{"formula": "aqueous cleavage of the Si-Si bond of SiH-Si at a corner of a ten-atom cage cut from silicon and capped with H, as on a (111) face (a cluster model of silicon) by water", "case": "pure water, 3 explicit water molecules added, via the associative pathway", "xc": "ωB97M-V/SMD//B3LYP-D4", "remark": "this method missed its lab check", "activation free energy at 25 °C (largest rise from the reactants or any earlier minimum) [kJ/mol]": 139.7, "decadic logarithm of the Eyring–Polanyi rate per bond in s⁻¹ at 25 °C in neat water": -11.7}
{"formula": "AlH₃Cl adsorbed on the Al/Rh-terminated RhAl(110) surface", "xc": "optB88-vdW//rev-vdW-DF2", "remark": "the same calculation in rev-vdW-DF2 missed its lab check", "formation energy relative to Al(s), HCl(g) and H₂(g) [eV]": -3.41}
{"formula": "Ti3AlC2", "sg": "P63/mmc", "xc": "r2SCAN", "remark": "not checked against measurements", "area fraction of open FS sheets [%]": 98, "closed electron pocket share of the Fermi surface area [%]": 2}
{"formula": "hydrogenated amorphous silicon carbide (SiC:H) with 42% H (modelled as Si40C44H60)", "case": "one HCl molecule", "xc": "r2SCAN on r2SCAN+rVV10 geometries", "remark": "not checked against measurements; the glass is a bond-switching model; for the intact gas, which may also react with the glass", "solution energy E_sol at the lowest-energy site (gas-phase reference, negative = bound, median over 5 simulation cells) [eV]": 0.13}
{"formula": "ZnMe2 adsorbed on bare NiAl(110)", "case": "not dissociated, surface concentration 1.08E14 cm-2", "xc": "vdW-DF2", "remark": "the same calculation in r2SCAN+rVV10 missed its lab check; at best metastable, as a reacted form is lower in r2SCAN+rVV10", "adsorption energy, negative when adsorption is favourable [eV]": -0.31}
{"formula": "gaseous WCl(OH)", "case": "name: chloro(hydroxo)tungsten", "xc": "ωB97M-V without VV10//ωB97X-D3(BJ)", "remark": "not checked against measurements; a ground state's spin is unsure", "orientationally averaged static electronic polarizability [Å³]": 10.2}
{"formula": "dissociative electron capture by gaseous ZnFI to give ZnI + F⁻", "xc": "r2SCAN-D4//ωB97X-D3(BJ)", "remark": "not checked against measurements", "reaction threshold energy from thermochemistry at 0 K [eV]": 1.77}
{"formula": "bilayer of a-HfO₂ on top of a-SiO₂", "case": "Si atom (bonded to 3 O at 1.73 to 1.74 Å; 1.8 Å from the defect's centre; 3.2 Å into the amorphous SiO2 from the interface) at an O vacancy (charge -2; 3.1 Å into the amorphous SiO2 from the interface) in a stack", "xc": "HSE06 ΔSCF", "remark": "atoms' shifts narrowly missed their lab check; one small model of the interface; the frozen core made Si's shifts 12% too large in test molecules; not converged with the cell's size", "Si 2p CLS vs. mean BE inside defect-free a-SiO₂ [eV]": -3.99}
{"formula": "Al(acac)3 on the bare copper (111) surface", "case": "not dissociated, surface concentration 0.67E14 cm-2", "xc": "vdW-DF2", "remark": "the same calculation in r2SCAN+rVV10 missed its lab check", "adsorption energy, negative when adsorption is favourable [eV]": -0.53}
{"formula": "P4mm BaTiO₃(001) ferroelectric capacitor with SrO-terminated SrRuO₃(001) top and bottom electrodes in short circuit", "case": "17 cation planes thick, ending in TiO2, cubic perovskite SrRuO3 strained to fit the film, abrupt single-domain model, with Hf in place of all the outermost cations at its top interface, polarized away from the top interface", "xc": "RPBE on r2SCAN+rVV10 geometries", "remark": "the same calculation in HSE06 missed its lab check; a band edge may be pinned at the Fermi level", "electron Schottky barrier height with polarization pointing away from the interface [eV]": 0.81, "electron Schottky barrier height with polarization pointing toward the interface [eV]": 0.19, "hole barrier Φh at the interface with negative bound polarization charge [eV]": 1.09, "hole SBH at the interface on the head side of the polarization vector [eV]": 1.70}
{"formula": "hexagonal close-packed Ru", "case": "Va(Ru)–Mo(Ru), most stable configuration on the diffusion path", "xc": "r2SCAN", "remark": "a rival form or path lies close; the same calculation in PBEsol missed its lab check", "algebraically smallest eigenvalue of Pij, the elastic dipole tensor (positive if the crystal expands) [eV]": -6.5, "intermediate principal elastic dipole component (sign convention: positive = expansive) [eV]": -4.7, "highest principal component of the elastic dipole tensor, P_max (positive for expansion of the host) [eV]": -3.4}
{"formula": "Pca2_1 Hf₀.₅Zr₀.₅O₂ (011) slab in vacuum (8 cation layers)", "case": "polar axis: c, ordering: alternate Hf and Zr planes, adsorbate loading per face: 3 NH₃ per 37 Å²", "xc": "one-shot HSE06 on r2SCAN+rVV10 orbitals and geometries", "remark": "not checked against measurements; includes the effect of the field from its faces' net charge; rough, as the bare film leaves this phase", "ΔE_ads per NH₃ vs. the bare slab (exothermic if negative) [eV]": -0.535}